First-principles data

Ca2LaNbO6 (R3), P = 4 GPa / r²SCAN / unit-cell parameter a: 5.731 angstrom / length of lattice vector c: 14.70 angstrom / mass density: 4.859 g/cm³ / average nearest-neighbor distance: 2.085 angstrom / shortest O–neighbor distance in the first coordination shell: 1.946 angstrom / first-shell O bond distance (max.): 2.373 angstrom
Rh (P6_3/mmc), under biaxial strain of +2% in the (0001) plane / r²SCAN / unit-cell parameter a: 2.742 angstrom / length of lattice vector c: 8.667 angstrom / mass density: 12.12 g/cm³ / average nearest-neighbor distance: 2.683 angstrom / shortest Rh–neighbor distance in the first coordination shell: 2.683 angstrom / first-shell Rh bond distance (max.): 2.742 angstrom; vs measured: unstrained Rh (fcc, Fm-3m): density = 12.4 g/cm³ (298 K)